First-principles data

At the PBEsol level, orthorhombic MgY₂Cu (Cmmm) shows a volume of 23.6 Å³/atom. According to optB86b-vdW, cubic TaNiCo₄ (F-43m) has a volume of 11.6 Å³/atom.